RuRh2Co2Al5 in Cm, no. 8, (0 1 0) facet, 6.2 Å film / GAM / vacuum work function 4.6 eV
ZrV7C4S4 in Cmc21, far pair / OFR2 / D(E) averaged from about 0.4 eV below to about 0.4 eV above E_F 0.689 states/eV per atom
NbCrTe5 in P21/m, (010) surface, 9.6 Å film / r2SCAN / magnetic moment per atom 0.4 μB/atom
Ti6In2O in P-3m1, no. 164, (10-10) facet, 10.2 Å film / LDA / vacuum work function 4.3 eV
KRh2As2 in I4/mmm, (101) surface, 11.4 Å film / r2SCAN+SOC (remark: doubtful: it includes the strain energy of another functional's geometry) / surface energy γ 0.9 J/m²
V2WB6 in P6/mmm, (10-10) surface, 4.5 Å film / r2SCAN / surface energy γ 2.8 J/m²
ZrTaCo4 in F-43m, no. 216, neutral Ta-on-Zr antisite defect (Ta_Zr), 24-atom cell, from the pure elements / MACE-MPA-0 (machine-learned potential) / E_form 0.1 eV
Sc3Pt2, (10-10)-oriented film, about 12 Å thick, with Ag for the outermost Pt / PBEsol / vacuum work function 3.8 eV
YNiIn2 in Cmcm, no. 63 / HSE06 / D(E) averaged from about 0.4 eV below to about 0.4 eV above E_F 0.359 states/eV per atom
Ti5N2 in P-1, no. 2, neutral vacancy on the Ti sublattice (V_Ti) (site 1 of 3), 28-atom cell / PBEsol / D(E) averaged from about 0.4 eV below to about 0.4 eV above E_F 0.829 states/eV per atom
HfNb5C3N3 in P3m1, no. 156, neutral C-on-N antisite defect (C_N) (site 2 of 3), 48-atom cell, from the pure elements / vdW-DF3-opt1 (remark: doubtful: it includes the strain energy of another functional's geometry) / E_form 1.6 eV
Hf5TiRh4 in P4/mmm, no. 123, (1 0 1) facet, 9.6 Å film / r2SCAN+SOC / vacuum work function 4.1 eV